DFT results

| compound | space group | method | mean separation ⟨d⟩ between beryllium and its 4 closest neighbors [Å] | mean separation ⟨d⟩ between copper and its 4 closest neighbors [Å] |
|---|---|---|---|---|
| BeCuSeTe | Cc | DFT-r2SCAN | 2.341 | 2.461 |
| BeCu3Se2Te2 | C2 | DFT-r2SCAN | 2.327 | 2.454 |